First-principles data

Na$_3$GaCr$_2$O$_6$ (#12)
functional: r²SCAN+U
magnitude of e²qQ/h at the Cr site: 2.76 MHz
highest Cr NQR frequency: 1.38 MHz

Sc$_4$Zr (#87)
functional: DFT (r2SCAN)
magnitude of e²qQ/h at the Zr site: 5.49 MHz
highest Zr NQR frequency: 1.65 MHz

HfPtAl$_2$ (#63)
functional: DFT (r2SCAN)
magnitude of e²qQ/h at the Al site: 4.01 MHz
highest Al NQR frequency: 1.20 MHz

Na3Ce3TiS8 (R-3m)
functional: DFT (r2SCAN)
magnitude of e²qQ/h at the Ti site: 3.69 MHz
highest Ti NQR frequency: 0.791 MHz

GdOs2GeSi (I4mm)
functional: DFT (r2SCAN)
magnitude of e²qQ/h at the Ge site: 15.8 MHz
highest Ge NQR frequency: 2.64 MHz
principal EFG component V$_{zz}$ at the Si site: 2.99 ×10²¹ V/m²
asymmetry parameter of the electric field gradient at Si: 0.00

Ni2ZnIn2 (Immm)
functional: DFT (r2SCAN)
magnitude of e²qQ/h at the Zn site: 26.0 MHz
highest Zn NQR frequency: 7.03 MHz
principal EFG component V$_{zz}$ at the In site: -6.76 ×10²¹ V/m²
asymmetry parameter of the electric field gradient at In: 0.71
magnitude of e²qQ/h at the In site: 126 MHz
highest In NQR frequency: 20.1 MHz

Rb3Cr(OH)6 (R-3c)
functional: r²SCAN+U
magnitude of e²qQ/h at the Cr site: 0.278 MHz
highest Cr NQR frequency: 0.139 MHz
principal EFG component V$_{zz}$ at the O site: 13.5 ×10²¹ V/m²
asymmetry parameter of the electric field gradient at O: 0.39
magnitude of e²qQ/h at the O site: 8.34 MHz
highest O NQR frequency: 2.43 MHz

CuGeF5 (Immm)
functional: DFT (r2SCAN)
magnitude of e²qQ/h at the Ge site: 60.6 MHz
highest Ge NQR frequency: 10.1 MHz